Calculated properties

1. Rb4K8SbAsBi2 [Imm2]: r²SCAN alloy formation enthalpy from the P-6m2 parent compounds Rb<sub>2</sub>K<sub>4</sub>SbBi and Rb<sub>2</sub>K<sub>4</sub>AsBi -0.328 meV per atom